Simulation summary

compound, case, method, remark, initial-state contribution to the Ti 2p3/2 core-level shift relative to the substrate peak [eV]
"hydroxylated anatase TiO2(001), with 4.7 terminal OH per nm²", "surface Ti atom (bonded to 5 O, and to Cl of the adsorbate; 1.6 Å below the adsorbate-free surface's top heavy atom; one of 3 alike) beside intact adsorbed ZrCl4, coverage 0.78 per nm²", r2SCAN ΔSCF on r2SCAN+rVV10 geometries, "its lab check passed, but had no case like this; the real surface's full reconstruction is left out; less sure for a transition metal in a compound", -0.14